Simulation summary

Q: What does r2SCAN give for an O vacancy near the interface of amorphous HfO2 on amorphous InGaZnO4 (5.1 Å into the amorphous InGaZnO4 from interface 1, at a site bonded to 2 Ga + 1 In + 1 Zn) (remark: one site in one model; one charge is only metastable; the defect moves or rebonds away from this site; not converged with the cell's size; a lower structure may be missing; the same calculation in HSE06 missed its lab check)?
A: The transition level above valence band of amorphous InGaZnO4 (+2/+1) is 3.44 eV.

Q: What does HSE06 give for an O vacancy near the interface of amorphous Al2O3 on amorphous InGaZnO4 (2.0 Å into the amorphous Al2O3 from interface 1, at a site bonded to 2 Al + 1 In) (remark: one site in one model; a metastable level; this method missed its lab check)?
A: The transition level above valence band of amorphous InGaZnO4 (+1/0) is 2.37 eV, the transition level below conduction band of amorphous InGaZnO4 (+1/0) is 0.26 eV, the transition level above valence band of amorphous Al2O3 (+1/0) is 2.05 eV and the transition level below conduction band of amorphous Al2O3 (+1/0) is 3.39 eV.

Task: estimate the HISS result for oxygen-vacancy–hydrogen complex near the amorphous SiO2/amorphous InGaZnO4 interface (model no. 2) (6.6 Å into the a-InGaZnO4 from interface 1) (remark: one site in one model; a metastable level in HSE06; the passivant doesn't stay bonded at the defect; the same calculation in HSE06 missed its lab check).
Answer: transition level above valence band of amorphous InGaZnO4 (+2/+1) 2.45 eV